DFT results

the reaction MoF5(g) + 5/2 H2(g) → Mo(s) + 5 HF(g)
functional: CCSD(T) with measured sublimation enthalpies
reaction enthalpy at 298 K: -1.10 eV

gas-to-solid reaction forming one MoSi₂(s) from Mo(C₆H₆)₂(g) and 4 SiHCl₃(g), with 2 C₆H₆(g), 2 SiCl₄(g) and 4 HCl(g) as by-products
functional: CCSD(T) with measured sublimation enthalpies and rev-vdW-DF2's formation energy of the solid
reaction enthalpy at 298 K: -0.33 eV

reaction RhH(CO)4(g) + 4 O3(g) → Rh(s) + 4 CO2(g) + 1/2 H2(g) + 4 O2(g)
functional: ωB97M(2) with measured sublimation enthalpies
remark: the same calculation in ωB97M-V missed its lab check
reaction enthalpy at 298 K: -17.67 eV

reaction Ir(MeCp)(cod)(g) + 9/4 CH3OH(g) → Ir(s) + 7 C2H4(g) + 9/4 CO(g), cod: 1,5-cyclooctadiene
functional: ωB97M(2) with measured sublimation enthalpies
remark: the same calculation in ωB97M-V missed its lab check
reaction enthalpy at 298 K: 5.09 eV

reaction Ru(CH2CHCH2)2(cod)(g) + 28 N2O(g) → Ru(s) + 14 CO2(g) + 11 H2(g) + 28 N2(g), cod: 1,5-cyclooctadiene
functional: CCSD(T) with measured sublimation enthalpies
reaction enthalpy at 298 K: -83.94 eV

the reaction TiI4(g) + 4 SiHCl3(g) + 2 H2(g) → TiSi2(s) + 2 SiCl4(g) + 4 HCl(g) + 4 HI(g)
functional: ωB97M-V with measured sublimation enthalpies and rev-vdW-DF2's formation energy of the solid
remark: this method missed its lab check
reaction enthalpy at 298 K: 4.40 eV

the reaction Nb(CH3)3Cl2(g) + Si3H8(g) → NbSi2(s) + SiCl2(g) + 5/2 H2(g) + 3 CH4(g)
functional: ωB97M(2) with measured sublimation enthalpies and rev-vdW-DF2's formation energy of the solid
remark: the same calculation in ωB97M-V missed its lab check
reaction enthalpy at 298 K: -4.16 eV

reaction NiCp2(g) + 6 SiH2Cl2(g) → NiSi2(s) + 2 CpH(g) + 4 SiHCl3(g) + 3 H2(g)
functional: ωB97M-V with measured sublimation enthalpies and rev-vdW-DF2's formation energy of the solid
remark: this method missed its lab check
reaction enthalpy at 298 K: -2.29 eV